Computed values

According to DFT-HSE06, monoclinic CaO₂₄Y₁₅ (C2) has a calculated VBM–CBM gap of 0.00 eV.

According to r²SCAN+U+rVV10, trigonal I₆RbSbV (P312) has a calculated VBM–CBM gap of 2.21 eV.

According to DFT-HSE06, monoclinic PaRb₂Sm₂Te₆ (C2/m) (remark: 4f levels left out) has a calculated VBM–CBM gap of 1.98 eV.

According to DFT-HSE06, monoclinic Cl₂Cu₃S₂ (P2/m) has a calculated VBM–CBM gap of 0.00 eV.

According to DFT-HSE06, C8H14CuO12 (P21) has a calculated VBM–CBM gap of 4.60 eV.

At the DFT-HSE06 level, orthorhombic CoLaS₃ (Pnma) shows a calculated VBM–CBM gap of 0.79 eV.

At the r²SCAN+rVV10 level, monoclinic CrIn₂Se₆Zr₂ (C2/m) shows a calculated VBM–CBM gap of 0.06 eV.

According to DFT-HSE06, monoclinic B₄O₁₂PuSc₃ (C2) has a calculated VBM–CBM gap of 3.60 eV.

At the DFT-HSE06 level, RbTl2UBr8 (P2/m) shows a calculated VBM–CBM gap of 1.58 eV.

At the DFT-HSE06 level, orthorhombic As₃Ca₃Ga (Cmce) shows a calculated VBM–CBM gap of 1.03 eV.

At the DFT-HSE06 level, rhombohedral As₂Se₄Sn (R-3m) shows a calculated VBM–CBM gap of 0.57 eV.

According to DFT-r2SCAN, cubic FeLa₃Sn (Pm-3m) has a calculated VBM–CBM gap of 0.00 eV.